r2SCAN+rVV10 predicts that the reaction O-WF5* + H2S → O-WF4(SH)* + HF (co-reactant's ligand exchange; following O-H* + WF6 → O-WF5* + HF; the grafted W is bonded to one O of the surface) on (101)-oriented alpha-cristobalite SiO2 with a silanol number of 4.9 OH/nm2 (all single silanols) (cell area 1.63 nm²) has a saddle-point distance R(W···S) of the bond formed in the reaction of 2.52 Å, a saddle-point distance R(H···O) of the bond formed in the reaction of 1.07 Å, a saddle-point distance R(H···F) of the bond formed in the reaction of 1.22 Å, a saddle-point distance R(S···H) of the bond broken in the reaction of 1.84 Å, a saddle-point distance R(O···H) of the bond broken in the reaction of 1.12 Å and a saddle-point distance R(W···F) of the bond broken in the reaction of 2.19 Å.